A surface N atom (bonded to 2 Si, and to Ga of the adsorbate; level with the adsorbate-free surface's top heavy atom; one of 2 alike) beside reacted GaMe3 (split into CH3Ga (on N) and 2 × CH3 (on Si)) on bare β-Si3N4 (10-10) surface (coverage 0.76 per nm²) was studied in r2SCAN+rVV10 (remark: other products may be lower), where its N-Si bond distance equals 1.69 Å and its N–Ga bond length to the adsorbate equals 1.89 Å.